Computed values

HfZrNb2O8 (space group Pmm2), +1.5% biaxial strain in the (001) plane; MACE-MPA-0 (machine-learned potential); energy relative to the unstrained cell: 8.227 meV/atom; mean in-plane stress, positive in tension: 7.720 GPa
tetragonal Al1 Cu3 Fe1 Pd3 (space group P-4m2, no. 115), (001)-plane biaxial strain: +1.6%; PET-OMat-S (machine-learned potential); energy relative to the unstrained cell: 3.186 meV/atom; mean in-plane stress, positive in tension: 2.265 GPa
trigonal Ga2 In1 N6 Sc3 (space group P3m1, no. 156), (0001)-plane biaxial strain: -1.2%; DFT (r2SCAN); energy relative to the unstrained cell: 5.081 meV/atom; mean in-plane stress, positive in tension: -6.357 GPa
SnGeSSe3 (space group P3m1), +1% uniaxial strain along [1-100]; PET-MAD-S 1.6+D3(BJ) (machine-learned potential); energy relative to the unstrained cell: 0.652 meV/atom; uniaxial stress, positive in tension: 0.823 GPa
zinc-blende InN, (111) biaxial strain, ε∥ = +3%, ε⊥ = 0; DFT (r2SCAN); energy relative to the unstrained cell: 26.61 meV/atom; mean in-plane stress, positive in tension: 8.754 GPa
orthorhombic As1 Ga1 Lu1 P1 (space group Pmm2, no. 25), (010)-plane biaxial strain: -1.6%; DFT-PBE; energy relative to the unstrained cell: 4.306 meV/atom; mean in-plane stress, positive in tension: -1.642 GPa
monoclinic Na6 S7 Sn2 (space group C2/c, no. 15), (100)-plane biaxial strain: -1.5%; PET-OMAD-S (machine-learned potential); energy relative to the unstrained cell: 1.270 meV/atom; mean in-plane stress, positive in tension: -0.560 GPa
rutile GeO2 (space group P42/mnm), -1% biaxial strain in the (001) plane; DFT (r2SCAN); energy relative to the unstrained cell: 2.588 meV/atom; mean in-plane stress, positive in tension: -4.393 GPa
tetragonal Ni3 Pt3 Sn2 (space group P-4m2, no. 115), under uniaxial strain of -2.4% in the [110] direction; PET-MAD-S 1.6 (machine-learned potential); energy relative to the unstrained cell: 6.051 meV/atom; uniaxial stress, positive in tension: -5.769 GPa
tetragonal Cu2 Mg1 Se2 (space group P-4m2, no. 115), +1% [100] uniaxial strain, lateral dimensions fixed; DFT-PBE; energy relative to the unstrained cell: 0.474 meV/atom; uniaxial stress, positive in tension: 0.888 GPa
zinc-blende CdTe (space group F-43m, no. 216), (111)-plane biaxial strain: +2%; DFT-PBEsol; energy relative to the unstrained cell: 5.840 meV/atom; mean in-plane stress, positive in tension: 1.426 GPa
Ni3Ag3Sn2 (space group Pm), +2.4% biaxial strain in the (001) plane; PET-OMat-S (machine-learned potential); energy relative to the unstrained cell: 7.566 meV/atom; mean in-plane stress, positive in tension: 2.902 GPa
monoclinic C3 Si5 (space group Cm, no. 8), (001)-plane biaxial strain: -2.4%; PET-OMat-S (machine-learned potential); energy relative to the unstrained cell: 13.47 meV/atom; mean in-plane stress, positive in tension: -6.999 GPa
MoAl2 (space group P4/mmm), -0.75% biaxial strain in the (001) plane; PET-OMat-S (machine-learned potential); energy relative to the unstrained cell: 1.099 meV/atom; mean in-plane stress, positive in tension: -1.211 GPa
rhombohedral As5 Ga3 In2 (space group R3m, no. 160), (0001)-plane biaxial strain: -0.75%; PET-MAD-S 1.6+D3(BJ) (machine-learned potential); energy relative to the unstrained cell: 1.185 meV/atom; mean in-plane stress, positive in tension: -1.017 GPa
tetragonal Co1 Cu2 Ni1 (space group P4mm, no. 99), (001)-plane biaxial strain: -1.2%; EAM (force field); energy relative to the unstrained cell: 1.848 meV/atom; mean in-plane stress, positive in tension: -2.207 GPa
trigonal Cd2 S5 Se3 Zn6 (space group P3m1, no. 156), (11-20)-plane biaxial strain: +1.5%; MACE-MPA-0 (machine-learned potential); energy relative to the unstrained cell: 3.309 meV/atom; mean in-plane stress, positive in tension: 1.534 GPa
BaAlGeH (space group P3m1), -1.5% uniaxial strain along [0001]; DFT (LDA); energy relative to the unstrained cell: 0.806 meV/atom; uniaxial stress, positive in tension: -0.849 GPa
tetragonal Cs1 I1 K1 N1 O8 (space group I-4m2, no. 119), +2.4% [110] uniaxial strain, lateral dimensions fixed; DFT-PBE; energy relative to the unstrained cell: 0.318 meV/atom; uniaxial stress, positive in tension: 0.449 GPa
trigonal Cd4 Se3 Te1 (space group P3m1, no. 156), under uniaxial strain of -3% in the [0001] direction; PET-OMat-S+D3(BJ) (machine-learned potential); energy relative to the unstrained cell: 4.318 meV/atom; uniaxial stress, positive in tension: -1.499 GPa
BaCl2 (space group P-62m), -3% uniaxial strain along [0001]; CHGNet 0.3.0 (machine-learned potential); energy relative to the unstrained cell: 1.891 meV/atom; uniaxial stress, positive in tension: -0.677 GPa
wurtzite BeSe (space group P63mc), -1.5% biaxial strain in the (0001) plane; DFT (r2SCAN); energy relative to the unstrained cell: 5.341 meV/atom; mean in-plane stress, positive in tension: -3.165 GPa
HfZr3O8 (space group P-4m2), +1.8% shear strain between [110] and [001]; DFT-PBEsol; energy relative to the unstrained cell: 0.333 meV/atom; shear stress: 0.559 GPa
monoclinic Nb6C5, (001)-plane biaxial strain: -1.2%; SevenNet-l3i5 (machine-learned potential); energy relative to the unstrained cell: 4.044 meV/atom; mean in-plane stress, positive in tension: -4.364 GPa
Pb2Sn2TeSSe2 (space group P4/mmm), -0.75% biaxial strain in the (100) plane; PET-OMat-S (machine-learned potential); energy relative to the unstrained cell: 0.790 meV/atom; mean in-plane stress, positive in tension: -0.590 GPa
monoclinic O7 Sc1 Si2 Y1 (space group C2, no. 5), (001)-plane biaxial strain: +1%; DFT-PBE; energy relative to the unstrained cell: 1.517 meV/atom; mean in-plane stress, positive in tension: 2.131 GPa
orthorhombic Si4 Ta1 Ti3 (space group Pmmm, no. 47), +2% [001] uniaxial strain, lateral dimensions fixed; PET-OMat-S (machine-learned potential); energy relative to the unstrained cell: 4.899 meV/atom; uniaxial stress, positive in tension: 5.151 GPa
Mo2 S1 Se3, 2D sheet, uniaxial strain εyy = +1%, y in-plane and ⊥ shortest lattice vector; DFT-PBEsol; energy relative to the unstrained cell: 0.960 meV/atom; uniaxial stress, positive in tension: 1.142 N/m
orthorhombic Nb3 O8 Ta1 (space group C222, no. 21), (100)-plane biaxial strain: +1%; DFT-PBEsol; energy relative to the unstrained cell: 1.641 meV/atom; mean in-plane stress, positive in tension: 2.505 GPa
trigonal Mo1 Ni1 P2 (space group P-3m1, no. 164), (0001)-plane biaxial strain: -1.6%; MACE-MPA-0 (machine-learned potential); energy relative to the unstrained cell: 5.176 meV/atom; mean in-plane stress, positive in tension: -3.933 GPa
trigonal Hf2 S1 Se3 (space group P3m1, no. 156), (0001)-plane biaxial strain: -0.5%; MACE-MPA-0+D3(BJ) (machine-learned potential); energy relative to the unstrained cell: 0.508 meV/atom; mean in-plane stress, positive in tension: -0.707 GPa
orthorhombic O9 Te1 W2 (space group Cmmm, no. 65), sheared by +4.5% between the [100] and [001] axes; PET-OMat-S (machine-learned potential); energy relative to the unstrained cell: 5.812 meV/atom; shear stress: 2.686 GPa